First-principles data

| Compound | Space group | Case | Method | Lowest optical phonon at the zone centre (negative if imaginary) [cm⁻¹] |
|---|---|---|---|---|
| delta-SnAu | P63/mmc | -4.5% equibiaxial strain in (11-20) | DFT-PBEsol | 42.10 |
| zinc-blende indium(III) phosphide | - | [110], [001] shear strain component = +2.4% | DFT-PBEsol | 296.5 |
| hexagonal sodium antimonide | - | -2.4% equibiaxial strain in (11-20) | SevenNet-l3i5 (machine-learned potential) | 37.65 |
| Hf4SSe7 | Cm | - | MACE-MPA-0+D3(BJ) (machine-learned potential) | 23.82 |
| Ti2YLaO6 | P4/mmm | - | MACE-MPA-0 (machine-learned potential) | -125.8 |
| CuZrTa | I4mm | - | DFT-PBEsol | 107.6 |
| MgSiO3 | C2/m | -3% biaxial strain in the (100) plane | rigid-ion Morse (force field) | 126.3 |
| InBi (indium bismuthide) | Pmmn | -3% equibiaxial strain in (001) | DFT-PBEsol | 11.26 |